DFT results

formula, symmetry, system, method, remark, result
amorphous HfO2 between TiN(001) electrodes with 5.2 more O per nm², -, Ti atom (bonded to 6 N at 2.11 to 2.15 Å; 4.3 Å into the electrode from the electrode's outer plane) in a stack, r2SCAN, "one small model of the interface; the stack has a lower, rebuilt form", ground-state atoms-in-molecules (AIM) charge on Ti 1.82 e
bare C54-phase TiSi2(001), -, "surface Ti atom (bonded to H and 7 Si, and to C of the adsorbate; level with the adsorbate-free surface's top heavy atom) beside intact adsorbed SiMe3(NHSiMe3), 0.64 nm⁻² coverage", r²SCAN on r²SCAN+rVV10 geometries, "the thin slab distorts; the surface is metastable, as it has a lower form; a bond of the surface opens", "initial-state Bader charge of Ti (no core hole) 1.26 e; QTAIM charge of Ti in the presence of the core hole, including the hole's charge 0.85 e"
bare TiN(100), -, "surface Ti atom (bonded to 5 N, and to O of the adsorbate; 0.5 Å above the adsorbate-free surface's top heavy atom) beside reacted N2O (split into N2 (on Ti) and O (on Ti)), coverage 0.86 per nm²", r²SCAN on r²SCAN+rVV10 geometries, other products may be lower, "initial-state Bader charge of Ti (no core hole) 1.99 e; QTAIM charge of Ti in the presence of the core hole, including the hole's charge 1.69 e"
rutile TiO2, P42/mnm, "interstitial H next to interstitial H, charge +2, atom: Ti with 6 O at 1.83 to 2.15 Å, 2.4 Å from the defect", r2SCAN, -, ground-state partial charge on titanium from Bader analysis 2.31 e; Bader charge difference Δq of Ti (defective minus pristine crystal) -0.03 e